Computed values

Task: estimate the r2SCAN+rVV10 result for the Al(111)/w-AlN(0001)/Al(111) capacitor in short circuit (8 cation planes thick, fcc Al strained to fit the film, abrupt single-domain model, polarized from bottom to top, with one N vacancy in the layer of cation plane 5 from the bottom, one per 58 Å², neutral cell, planes counted from the interface that the polarization points away from) (remark: not checked against measurements; an electrode reconstructed).
Answer: defect-induced band-edge shift in cation plane 7 (referenced to E<sub>F</sub>) -0.52 eV and defect-induced band-edge shift in cation plane 8 (referenced to E<sub>F</sub>) -0.12 eV